{"compound": "triclinic InAg2SrF8", "space_group": "P-1", "method": "r²SCAN shifted to the HSE06 gap", "electronic contribution to the dielectric constant": 9.05, "RI at 589 nm": 1.50, "Δn(λ → ∞)": 2.882, "refractive-index anisotropy at 589 nm": 0.563, "direct optical absorption onset E_onset at 1 μm⁻¹ [eV]": 0.51, "calculated absorption edge offset above Eg [eV]": 0.10}